Computed values

* SnP2Se3S3 in R3, rhombohedral, wavelength: 2090: crystal optics for second-harmonic generation (r2SCAN+rVV10's bands, shifted to HSE06's gap) birefringent walk-off at the best phase-matching orientation for a 2090 nm pump 10.9 °, birefringence (λ = 2090 nm) 0.581, short-wavelength phase-matching limit of the SHG output 874 nm